[r2SCAN+U] Ra3CoO5 (R3c): weight fraction released as O2 in the first step = 2.0 %
[r2SCAN+U] NaLiNi2O4 (C2/m): weight fraction released as O2 in the first step = 3.8 %